Simulation summary

Formula  Case  Functional  Remark  Polarization switching barrier [meV per 4-atom cell]
an SnS-type monolayer of PbSnSSe (Sn and Se above, Pb and S below)  uniform polarization reversal at fixed lattice  r²SCAN  not checked against measurements  17.54